First-principles data

PtAuIn2 (space group #164) / DFT (PBEsol) / E_form -0.4 eV atom⁻¹
ZrSi2Ge3 (space group P3m1) / DFT (PBEsol) / E_form 0.2 eV atom⁻¹
H4SnP2F2 (space group #12) / RPA@r2SCAN / E_form -0.7 eV atom⁻¹
MoPt (space group #51) / DFT (PBEsol) / E_form -0.4 eV atom⁻¹